Simulation summary

Q: What does PBE give for Ga2InYO6 (space group R3, rhombohedral)?
A: The cell volume per atom is 12.0 Å³/atom.

Task: estimate the LDA result for La3Si2 (space group P4/mbm).
Answer: cell volume per atom 26.2 Å³/atom

Task: estimate the PBEsol result for ScIn3Cu4O8 (space group P2/m, monoclinic).
Answer: cell volume per atom 13.4 Å³/atom

Q: What does MACE-MPA-0 (machine-learned potential) give for ordered Ge1.5Si1.5N4 (space group R3, rhombohedral) (-3.6% uniaxial deformation along [0001])?
A: The cell volume per atom is 10.5 Å³/atom.